Calculated properties

rubidium manganese plutonium selenide RbMnPuSe3 in P21/m, monoclinic | r²SCAN+rVV10 | theoretical band gap: 0.65 eV
YAsSe in Pnma | r2SCAN | EFG tensor eigenvalue V_zz for Se: -4.13 ×10²¹ V/m² | (V_xx − V_yy)/V_zz at the Se site: 0.33
cesium erbium yttrium selenide Cs4ErY3Se8 in R-3m, rhombohedral | r²SCAN+rVV10 | hull distance: 0.0 meV/atom | ρ_calc: 5.22 g cm⁻³
C2H7N7O3 in Fdd2, orthorhombic | r²SCAN+rVV10 | NN H–N separation: 1.02 Å | NN C–H separation: 1.09 Å | NN O–N separation: 1.25 Å | shortest N–N distance: 1.27 Å | NN C–N separation: 1.31 Å
cesium silver lead bromide Cs2Ag2PbBr6 in C2/m, monoclinic | r²SCAN+rVV10 | EFG tensor eigenvalue V_zz for Cs: -1.24 ×10²¹ V/m² | (V_xx − V_yy)/V_zz at the Cs site: 0.03 | magnitude of e²qQ/h at the Cs site: 0.103 MHz | highest NQR transition frequency for Cs: 0.022 MHz | EFG tensor eigenvalue V_zz for Ag: 11.8 ×10²¹ V/m² | (V_xx − V_yy)/V_zz at the Ag site: 0.50
PdCu3Al2 in Fddd | r2SCAN | stiffness coefficient c44: 84.4 GPa | stiffness coefficient c55: 2.9 GPa | stiffness coefficient c66: 86.0 GPa
ordered ZnI0.5Br1.5 in Pmm2, orthorhombic | r²SCAN+rVV10 shifted to the HSE06 gap | direct optical absorption onset E_onset at 1 μm⁻¹: 3.88 eV | theoretical absorption threshold measured from the band-gap energy: 0.87 eV | direct optical absorption onset E_onset at 10 μm⁻¹: 5.09 eV | α at 589 nm (direct transitions only): 0.00 per μm | limiting efficiency of a 0.5-micrometre-thick solar cell based on the direct absorption spectrum: 0.7 %
cadmium vanadium oxide CdVO3 in Pnma, orthorhombic | HSE06 | maximum absolute local magnetic moment on V (atomic-sphere integration): 0.72 μ_B
Mg2PtGe in P21/m | r2SCAN | shear modulus G: 33.5 GPa | modulus of elasticity in tension: 88.1 GPa | Poisson's coefficient ν: 0.32 | ρ_calc: 7.33 g cm⁻³ | bulk modulus −V(∂P/∂V): 75.6 GPa | universal anisotropy index A^U: 1.5
CaAg2Au in Cmcm | r2SCAN | L* (CIELAB colour): 86 | colour parameter a*: -1 | b* value: 0.00 | CIELAB chroma C*: 1
dysprosium cobalt germanide Dy2CoGe2 in C2/m, monoclinic | r2SCAN | stiffness coefficient c11: 169 GPa | stiffness coefficient c12: 65.0 GPa | stiffness coefficient c13: 44.7 GPa | stiffness coefficient c22: 189 GPa | stiffness coefficient c23: 56.7 GPa | stiffness coefficient c33: 182 GPa
lithium cadmium indium selenide LiCdInSe3 in Cm, monoclinic | r2SCAN | r2SCAN gap without SOC: 1.58 eV
alpha-ZrNI in Pmmn, orthorhombic | r²SCAN+rVV10 shifted to the HSE06 gap | zero-frequency electronic refractive index: 2.44 | ε_∞: 5.96 | optical constant n at 589 nm: 2.61 | double refraction at long wavelengths: 0.279 | birefringence (λ = 589 nm): 0.381 | direct optical absorption onset E_onset at 1 μm⁻¹: 2.41 eV
TaNi2Cu intermetallic in Pmmn, orthorhombic | r2SCAN | NN Ni–Cu separation: 2.49 Å | NN Ta–Ni separation: 2.54 Å
magnesium scandium oxide MgSc2O4 in Fd-3m, cubic | r2SCAN | shear modulus G: 80.6 GPa | modulus of elasticity in tension: 206 GPa | Poisson's coefficient ν: 0.28 | ρ_calc: 3.54 g cm⁻³ | bulk modulus −V(∂P/∂V): 156 GPa | universal anisotropy index A^U: 0.31
Rb2TlVOF5 in I4mm, tetragonal | r²SCAN+U | density of states effective mass for electrons: 16 m_0 | conduction band effective density of states N_c at room temperature: 1.5e+21 cm^-3 | splitting between the lowest CB and the next like-spin CB: 0.00 eV | energy distance to the bottom of the conduction band of opposite spin: 0.76 eV | hole eff. mass: 40 m_0 | hole density-of-states effective mass: 15 m_0
strontium bismuth antimonide SrBi2Sb in P4/mmm, tetragonal | r²SCAN+rVV10 | avg. Bader charge (Sr): 1.35 e | avg. Bader charge (Bi): -0.33 e | avg. Bader charge (Sb): -0.68 e
La2Ir4Ga3Al intermetallic in P-4m2, tetragonal | r2SCAN | interband ε_2 at 0.5 eV: 52 | interband ε_2 at 0.75 eV: 39 | interband ε_2 at 1 eV: 21 | interband ε_2 at 1.25 eV: 22 | interband ε_2 at 1.5 eV: 27 | interband ε_2 at 2 eV: 23
Sc8P3NSe3 in R-3m, rhombohedral | r2SCAN | Re(ε) at 633 nm: 3.5 | Im(ε) at 633 nm: 6.7
rubidium yttrium plutonium telluride Rb4Y3PuTe8 in R-3m, rhombohedral | r²SCAN+rVV10 | absolute value of the spin moment μ_S at the Pu site (SOC included): 4.78 μ_B
Ca2YPaN4 in P2/m | r²SCAN shifted to the HSE06 gap | refractive index n for 589 nm light polarised almost normal to the a–b plane: 2.63 | refractive index n at 5° from [100] (λ = 589 nm): 2.80 | refractive index n_b at 589 nm: 2.83
Ca2As2Te in I4/mmm, tetragonal | r²SCAN+rVV10 | avg. Bader charge (Ca): 1.42 e | avg. Bader charge (As): -0.68 e | avg. Bader charge (Te): -1.47 e
HfZrNi in Fmmm | r2SCAN (remark: metallic, and in good metals electrons carry most of the heat) | B/G: 4.78 | longitudinal wave velocity: 4.09 km s⁻¹ | sound velocity v_T (shear mode): 1.66 km s⁻¹ | average speed of sound: 1.87 km s⁻¹ | T_D: 213 K | minimum lattice thermal conductivity κ_min: 0.60 W m⁻¹ K⁻¹
LaMg4Zn8 in I4/mmm | r2SCAN | incompressibility: 69 GPa
FeCo14Ga intermetallic in Cmmm, orthorhombic | r2SCAN | ρλ along the worst axis: 11.7 ×10⁻¹⁶ Ω m² | transport spin polarization P_t: 50 %
cesium potassium tin fluoride CsKSnF6 in P312, trigonal | r2SCAN | volume: 22.8 Å^3/atom
calcium platinum gallium silicide Ca2Pt7GaSi3 in I-4m2, tetragonal | r2SCAN | plasma frequency: 3.26 eV | √⟨v_F²⟩: 5.52 ×10⁵ m/s | electrical resistivity times electron MFP: 26.3 ×10⁻¹⁶ Ω m² | smallest principal plasma frequency: 1.62 eV | maximum plasma energy ħω_p: 3.82 eV | ρλ product along the best axis: 19.1 ×10⁻¹⁶ Ω m²
HfZrNiCu in Amm2 | r2SCAN | NN Ni–Cu separation: 2.58 Å | NN Hf–Ni separation: 2.69 Å | NN Zr–Cu separation: 2.70 Å
NpIn3 intermetallic in Pm-3m, cubic | r2SCAN | Re(ε) at 633 nm: -12 | Im(ε) at 633 nm: 29
Ag5Al2 in Immm | r2SCAN | plasma frequency: 6.76 eV | √⟨v_F²⟩: 10.2 ×10⁵ m/s | electrical resistivity times electron MFP: 11.9 ×10⁻¹⁶ Ω m² | smallest principal plasma frequency: 6.33 eV | maximum plasma energy ħω_p: 7.48 eV | ρλ product along the best axis: 10.4 ×10⁻¹⁶ Ω m²
Fr2NaCmCl6 in Fm-3m, cubic | r²SCAN+rVV10 shifted to the HSE06 gap | zero-frequency electronic refractive index: 1.69 | ε_∞: 2.85 | optical constant n at 589 nm: 1.71 | Abbe number V_d: 50 | direct optical absorption onset E_onset at 1 μm⁻¹: 6.35 eV | theoretical absorption threshold measured from the band-gap energy: 0.16 eV
K2MnP4O12 in Cc, monoclinic | r²SCAN+U | NN P–O separation: 1.47 Å | NN Mn–O separation: 2.12 Å | NN K–O separation: 2.63 Å